Calculated properties

[Ni(C₇H₄O₃)(H₂O)₄] in aqueous solution, octahedral, triplet, ligand bound by 1 carboxyl O and 1 phenolic O; ligand, in any protonation state: salicylate by B3LYP-D4/C-PCM with no outer waters => bond length from Ni to the ligand's phenolic O 1.973 Å, Ni–O(carboxyl) bond length 1.989 Å, shortest Ni–OH2 bond length 2.125 Å, longest Ni–OH2 bond length 2.143 Å
[Ni(C₆H₅O)(H₂O)₅]⁺ cation in water, octahedral, triplet, ligand bound by 1 phenolic O; ligand, in any protonation state: phenolate by B3LYP-D4/C-PCM with no outer waters => bond length from Ni to the ligand's phenolic O 2.002 Å, shortest Ni–OH2 bond length 2.109 Å, longest Ni–OH2 bond length 2.114 Å